tetragonal AgCuAsO4 in #82
functional: r²SCAN
remark: doubtful: the result may have an error that comes from the set-up or the analysis; without LO-TO splitting
maximum zone-center phonon frequency (no LO-TO splitting): 790 cm^-1